First-principles data

| Formula | System | Method | Remark | Result |
|---|---|---|---|---|
| clean Ru(0001) | surface Ru atom (bonded to 9 Ru, and to N of the adsorbate; level with the adsorbate-free surface's top heavy atom) beside the adsorbed product of the step aniline → NHPh* + H* (aniline dissociates at a bond to H), at a coverage of 0.99/nm² | PBEsol ΔSCF on r2SCAN+rVV10 geometries | its lab check passed, but had no case like this; the product may have lower forms | binding energy of the Ru 3d5/2 photoemission line (zero at the Fermi level, calibrated using one measured line) 279.91 eV; binding energy offset of the ruthenium 3d5/2 photoemission peak from the substrate's own peak -0.08 eV |
| clean RuAl(110) | surface Ru atom (bonded to 6 Al and 4 Ru, and to C and O of the adsorbate; 0.1 Å above the adsorbate-free surface's top heavy atom) beside intact adsorbed acetic acid, at a coverage of 1.00/nm² | RPBE ΔSCF on r2SCAN+rVV10 geometries | its lab check passed, but had no case like this; its calibration, in a metal, may not carry over | binding energy of the Ru 3d5/2 photoemission line (zero at the Fermi level, calibrated using one measured line) 279.13 eV |